Calculated properties

[r²SCAN+rVV10] SnS2 (space group P-3m1), 1T, tension along [2-1-10], other stresses relaxed: Young's modulus E in the linear elastic regime = 123 GPa